Calculated properties

crystal  space group  theory  remark  magnetization M [μB per atom]
strontium gadolinium hydride SrGdH4  No. 123  r²SCAN  the magnetic order is undecided  0.0
Na2Zn2O3  P21/c  r²SCAN  -  0.0
Fe2Ga9 intermetallic  No. 139  GGA-PBE  -  0.0
tungsten cobalt boride WCoB2  No. 62  r²SCAN  -  0.0
CrAlSbO6  No. 12  r2SCAN+U  the magnetic order is undecided  0.2
ScFe6Co6 intermetallic  No. 12  r²SCAN  -  2.1
caesium tetrafluoroborate  No. 85  HSE  -  0.0
TlAu3S2  P-3m1  HSE  -  0.0
Sc5Mg  R-3m  r²SCAN  -  0.7
TlO  P4mm  rev-vdW-DF2  -  0.0
KPaCl6  F-43m  r2SCAN+rVV10  -  0.0
lithium silver bismuth sulfide Li4AgBiS4  No. 166  r2SCAN+rVV10  -  0.0